First-principles data

L12 Ni<sub>3</sub>Ge, at 8 GPa by DFT (PBEsol) -> avg. Fermi velocity v<sub>F</sub> 1.684 10⁵ m/s, directionally averaged bare plasma frequency 1.838 eV, ρ × λ (directional average) 24.63 10⁻¹⁶ Ω m²